Computed values

HSE06-D3(BJ)//r2SCAN+rVV10 with a ωB97M-V cluster correction run on α-cristobalite SiO₂(101) surface with 4.9 single silanols/nm², etch step (*O)3SiBr + HCl(g) → (*O)3SiCl + HBr(g) (HCl replacing Br), 1.63 nm² cell (remark: r2SCAN+rVV10 missed its lab check on barriers) finished: E_act (adsorbed reactants → TS) = 2.25 eV, E(TS) − E(separated reactants) = 1.79 eV, reverse activation barrier with respect to the adsorbed final state = 2.14 eV
HSE06-D3(BJ)//r2SCAN+rVV10 run on dimerized Si(100)-(2×1) surface saturated with one H atom per dimer atom, reaction Si-H* + MoO2Cl2 → Si-MoO2Cl* + HCl (with one of its O inserted into a bond of the surface), 1.18 nm² cell (remark: r2SCAN+rVV10 missed its lab check on barriers; a lower, reacted state exists; a spin crossing wasn't calculated; a structure isn't fully relaxed; other bonds change too; the saddle may be that of another motion) finished: surface reaction barrier starting from the adsorbed state = 1.07 eV